Within r2SCAN+rVV10, the reaction Ge-Se + H2 → Ge-H + H-Se of one molecule with one Ge-Se bond in GeSe (amorphous) (at one 2.38 Å bond picked as typical, with the attacked Ge bonded to 2 Se and 2 Ge, and the leaving Se to 2 Ge at an angle of 105° to the bond, in the product) (remark: a learned potential made the glass) is found to have a distance from the attacked Ge to the leaving Se of 3.08 Å, a distance from the attacked Ge to the molecule's attacking H of 1.55 Å, a distance from the molecule's attacking H to the transferred H of 2.28 Å and a distance from the leaving Se to the transferred H of 1.48 Å. Er on Bi's site in BiSbTe3 (P2/m) (an ordered alloy) was studied in DD-RSH-CAM, where its distance from the Er atom to its nearest neighbour, Te (charge 0) equals 3.06 Å and its displacement of the Er atom from the lattice site (charge 0) equals 0.16 Å. Within r2SCAN+rVV10, the band of the wag of CH2 bonded to C and Ru (2 modes per cell) at the reacting site after the step Ru(dmbd)(CO)3 → Ru(dmbd)(CO)2* + CO* (dmbd = 2,3-dimethylbutadiene) on pristine W(110) (1.1 nm² supercell) (remark: the product may have lower forms) is found to have a share of the named motion in the band of 73 %. Ga on Al's site next to a vacancy of O in α-Al2O3 (R-3c) (charge -1, spin 1/2, about C1 symmetry, nucleus: Al with 5 O at 1.87 to 2.02 Å, 2.59 Å from the atom with the most spin) was studied in DD-PBE0 on HSE06 geometries (remark: the isotropic part lacks core polarization), where its isotropic ²⁷Al hyperfine coupling a equals 607 MHz and its axial ²⁷Al hyperfine coupling b (A∥ = a + 2b) equals 23.8 MHz. Within RPBE//rev-vdW-DF2, Al(CH3)2Cl* + ZrBr4* → Al(CH3)2BrCl* + ZrBr3* on the Al-terminated (110) surface of D0₂₃ ZrAl3 (remark: the saddle is only one stage's, and another may be higher; a much lower path may exist; DFT didn't follow the whole path) is found to have an activation barrier from the separately adsorbed reactants of 1.80 eV. A pair made of C on the O site and La on the Hf site in hafnium zirconate (#7) (orthorhombic (polar), (001) planes occupied alternately by Hf and Zr, defect charge -1, O site with CN = 4, C1 local symmetry) was studied in r2SCAN meta-GGA, where its bond length C-O (at the defect) equals 1.552 Å and its net spin moment equals 0 μB. Within r2SCAN+rVV10, the reaction AsH2C(CH3)3(g) → AsHC(CH3)3* + H* (dissociative adsorption) at the two atoms of one dimer (bare As and bare As) on clean InAs(001) with the β2(2×4) reconstruction (upper dimer, 2.96 nm² supercell) (remark: not checked against measurements) is found to have a reaction energy (from the separated reactants to the product) of -0.36 eV and a reaction energy (from the separated reactants to the product, at the best site found) of -0.98 eV. Within HISS, a pair made of Al on the Ga site and Be on the Ga site in hexagonal gallium mononitride (spin-polarized, total moment 1 μB at charge state 0 and 0 μB at charge state -1) (remark: from an extrapolated curve; such values missed their lab check) is found to have a relaxation energy (charge 0, from the geometry of charge -1) of 1.28 eV and a Huang Rhys factor (charge 0, from the geometry of charge -1) of 31. An O atom (bonded to Mo, and to Ir of the surface) of intact adsorbed MoOCl4 on Ir(111) surface with a 1/4 ML (2×2) oxygen overlayer in fcc hollow sites (surface coverage 0.98 nm⁻²) was studied in r2SCAN ΔSCF on r2SCAN+rVV10 geometries (remark: not checked against measurements; at best metastable, as a reacted form is lower), where its core-level O 1s binding-energy shift (relative to O bonded to Mo in gaseous MoOCl4, after adding the adsorbate-free surface's work function) equals -3.13 eV, its initial-state part of the O 1s shift (relative to O bonded to Mo in gaseous MoOCl4, after adding the adsorbate-free surface's work function) equals -0.40 eV and its final-state (screening) part of the O 1s shift (relative to O bonded to Mo in gaseous MoOCl4, after adding the adsorbate-free surface's work function) equals -2.73 eV. La on Hf's site next to S on O's site in monoclinic HfO2 (P21/c) (charge 0, spin 1/2, on the O site with 3 Hf at a mean 2.08 Å, about C1 symmetry, nucleus: La with 6 O at 2.24 to 2.45 Å and 1 S at 2.94 Å, part of the defect, 2.94 Å from the atom with the most spin) was studied in r2SCAN on HSE06 geometries (remark: this charge is never the stable one; the isotropic part lacks core polarization), where its isotropic ¹³⁹La hyperfine coupling a equals 55.5 MHz and its axial ¹³⁹La hyperfine coupling b (A∥ = a + 2b) equals 16.8 MHz. HCl(ads) → Cl(ads) + H(ads) on Ru(0001) with 6.9 Cl atoms per nm² preadsorbed (1.02 nm² surface supercell) was studied in harmonic transition-state theory on rev-vdW-DF2 (remark: this method missed its lab check on clean surfaces' barriers; an adsorbed state may be short-lived; the saddle is mainly another motion than the bond's breaking), where its log10 of the forward rate constant in s⁻¹ (200 °C) equals 10.3, its log10 of the forward rate constant in s⁻¹ (300 °C) equals 10.7 and its log10 of the forward rate constant in s⁻¹ (400 °C) equals 11.0. Within DFT (PBEsol), the band of the O-C stretch of CH3 bonded to O (2 modes per cell) at the reacting site after the step N-H* + SiPh(OMe)3 → N-SiPh(OMe)2* + MeOH on β-Si3N4(0001) with 6.0 NH2 and 6.0 NH per nm² (1.5 nm² cell) (remark: not checked against measurements; the product may have lower forms) is found to have an infrared intensity (per cell, field normal to the surface) of 53 km/mol.